Simulation summary

1. beta-Si3N4, C_Si-Hf_Si, spin magnetic moments of 0 and 1 μB in charge states 0 and -1, respectively: DD-r2SCAN (remark: such values missed their lab check) emission width at 0 K (electron capture at charge 0) 0.52 eV, emission width at 0 K (hole capture at charge -1) 0.67 eV